Compound & Space group & System & Functional & Remark & Result \\
\hline
ZrMoN2 & P-6m2 & (11-20) surface, 4.5 Å film & GGA-PBE & - & DOS within ~0.2 eV of E$_{F}$ 0.627 states/eV per atom \\
monoclinic CuP$_{2}$ & P2$_{1}$/c, No. 14 & - & r2SCAN meta-GGA & - & minimum atomic pair distance r$_{min}$ 2.197 angstrom \\
TaW2N3 & P-6m2 & (11-20) surface, 7.3 Å film & r²SCAN+SOC & - & theoretical E$_{gap}$ 0.00 eV \\
hexagonal ordered In$_{0.5}$Ga$_{0.5}$Se & P6$_{3}$mc, No. 186 & substitutional Br impurity at the Se site (BrSe) (next to 3 Ga), under -1.5% of biaxial strain in the (0001) plane, 6.25% Br & r²SCAN+D3(BJ) & doubtful & total spin moment per cell 0.465 μ_B; highest spin moment of any atom 0.037 μ_B \\
tetragonal InSc$_{3}$YN$_{5}$ & I4mm, No. 107 & - & r2SCAN meta-GGA & without LO-TO splitting & top zone-centre optical mode 660 cm⁻¹ \\
rhombohedral CrSiTe$_{3}$ & R$\bar{3}$, No. 148 & atomically thin sheet, 2 layers & DFT-LDA & - & magnetization M 0.60 μB per atom \\
RuO$_{2}$ & - & film with its surfaces parallel to the (100) planes, about 11 Å thick & GGA-PBE & - & DOS within ~0.2 eV of E$_{F}$ 0.592 states/eV per atom \\
monoclinic ordered SnS$_{1.5}$Se$_{0.5}$ & Cm, No. 8 & - & PBE+D3(BJ) & - & mean atomic volume 23.3 A^3/atom \\
orthorhombic CdSeO$_{3}$ & Pnma, No. 62 & substitutional N impurity at the O site (NO) (1-fold site), 8.33% N & HSE06@PBE & - & theoretical largest eigenvalue gap in the neighborhood of the Fermi level 2.202 eV; theoretical E$_{LUMO}$ − E$_{HOMO}$ 1.977 eV; total spin moment per cell 1 μ_B; highest spin moment of any atom 0.244 μ_B \\
triclinic Hg$_{3}$Cd$_{3}$Se$_{2}$Te$_{4}$ & P1, No. 1 & substitutional Al impurity at the Hg site (AlHg) (site 1 of 3), 1 in 6 & GGA-PBEsol & - & substitution energy -0.10 eV \\
rhombohedral In$_{2}$SiS (11$\bar{2}$0) & R3m, No. 160 & 4.3 Å film & DFT-LDA & - & average distance from each atom to its closest neighbor 2.501 angstrom; slab thickness between the outermost nuclei 3.268 angstrom; minimum atomic pair distance r$_{min}$ 2.466 angstrom \\
tetragonal CaSrSbI (110) & P4/mmm, No. 123 & 13.2 Å film & GGA-PBEsol & - & theoretical E$_{gap}$ 0.32 eV \\
monoclinic Cu$_{4}$AgNi & Cm, No. 8 & - & MACE-MPA-0 (machine-learned potential) & - & G$_{VRH}$ 44.97 GPa; polycrystalline Young's modulus (Hill) 121.0 GPa; ν$_{H}$ 0.345; aggregate compressional wave velocity V$_{P}$ 4.579 km s⁻¹; aggregate shear-wave velocity V$_{S}$ 2.227 km s⁻¹; Debye temperature from elastic constants 318.1 K \\
antiperovskite Sr3PbO & Pm-3m & F substituting for O, 1 in 7 & SevenNet-0+D3(BJ) (machine-learned potential) & - & substitution energy 0.18 eV \\
monoclinic SrSO$_{3}$ (010) & P2$_{1}$/m, No. 11 & 15.7 Å film & GGA-PBEsol & - & theoretical E$_{gap}$ 3.91 eV \\
β-MoSi$_{2}$ & P6$_{2}$22, No. 180 & neutral interstitial H ($\mathrm{H_{i}}$), 27-atom cell & TPSS & - & theoretical E$_{LUMO}$ − E$_{HOMO}$ 0.000 eV \\